Computed values

Compound, Symmetry, Case, Functional, Remark, on-site force constant of Au along the softest direction [eV/Å²], Intermediate principal on-site spring constant k_mid of gold [eV/Å²], Largest eigenvalue of the on-site force-constant matrix of Au [eV/Å²]
4H-SiC, -, "Au substituting for C, 4H, hexagonal C site, charge state +1", HSE06, "from a small supercell, whose images affect the defect strongly", 15.9, 15.9, 29.7
zinc-blende GeSi, F-43m, "Au on Si's site, ordered model, charge -1", HSE06, "rough, as its electronic state depends on the k-points; the force constants are rough", 7.1, 11.5, 11.6